First-principles data

Crystal	Space group	System	Theory	Surface LUMO depth below the bulk conduction band minimum [eV]	Scalar surface stress ½ Tr f (positive if tensile) [N/m]
åkermanite-type Ba2CoGe2O7(100) surface	-	O termination above Ba	r²SCAN+U	0.14	0.8
CoAuS2(11-20) surface	#166	CoAuS2 termination above CoAuS2	r²SCAN	0.22	0.5
La2ZnSnO6(10-14) surface	#148	2 O termination above La2ZnSnO2	r²SCAN	0.88	1.5
ordered BeSiAs1.5P0.5(100) surface	#5	a half layer of As termination above BeSi	r²SCAN	0.55	1.2
BaBiO2Cl	Cmcm	(101) surface, ending in 0.5 Cl (out of BaBiCl) over O, BaBiCl0.5 (out of BaBiCl) and O	r²SCAN	0.36	0.5
Ag2CuVTe4(001) surface	#111	a half layer of Cu termination above 2 Te	r²SCAN+rVV10	0.15	0.1
ZnScRhO4(110) surface	#74	a half layer of Zn termination above 2 O	r²SCAN	0.18	0.4
Zn3BeTe4(100) surface	#215	a half layer of Zn termination above 2 Te	r²SCAN+rVV10	0.30	-0.2
Mg2NiO4(110) surface	#74	a half layer of Mg termination above MgNiO4	r²SCAN+U	0.11	2.0
ZnGaPS(11-20) surface	#160	ZnGaPS termination above ZnGaPS	r²SCAN	0.19	0.4
Cs6GaSb3(10-1) surface	#11	Cs termination above 2 Cs, Sb, Cs and 2 Sb	r²SCAN+rVV10	0.26	0.3
CoPt3O6(021) surface	#65	2 O termination above O	r²SCAN+U	0.52	2.3
C28H28CuN14(111) surface	#2	H termination above N (out of C2HN2), C, H (out of CH), C, HN2, C (out of CH), CHN, H, H, H, C2HN (out of C2HN2), CH, CH3 and C2H2	r²SCAN+rVV10	0.38	0.1
CuBSeS	Cc	(010) surface, ending in S over B	r²SCAN	0.38	1.4
La5V2O12(100) surface	#5	2 La termination above 4 O	r²SCAN+U	0.13	0.4
Sr2Bi2O2Se3(010) surface	#12	Se (out of Sr2Bi2O2Se3) termination above Sr2Bi2O2Se2 (out of Sr2Bi2O2Se3) and Sr2Bi2O2Se3	r²SCAN	0.12	0.0